First-principles data

When Ag2CdSiTe3S [Cm] is calculated with the Bethe-Salpeter equation for an X-ray absorption spectrum (on r2SCAN's bands), the BSE absorption cross-section at the first S K-edge peak is 0.25 Mb.